DFT results

We ran HSE06 with spin-orbit coupling on AgScTe2 (R-3m, rhombohedral) and found that its HSE06 direct–fundamental gap difference including SOC is 0.67 eV and its HSE06 band gap reduction due to spin-orbit coupling is 0.30 eV.
When PbLa2S4 (P-4, tetragonal) is calculated with HSE06 with spin-orbit coupling, the HSE06 direct–fundamental gap difference including SOC is 0.26 eV and the HSE06 band gap reduction due to spin-orbit coupling is 0.34 eV.